DFT (r2SCAN) predicts that YTiPd₆ [P4/mmm] has a R at λ = 450 nm of 54 %, a R at λ = 550 nm of 57 %, a R at λ = 633 nm of 65 % and a R at λ = 650 nm of 64 %.

DFT (r2SCAN) predicts that Ca₃Mg₇Au₄ [C2/m] has a mean atoms-in-molecules (AIM) charge on Ca of 1.38 e, a mean atoms-in-molecules (AIM) charge on Mg of 1.20 e and a mean atoms-in-molecules (AIM) charge on Au of -3.13 e.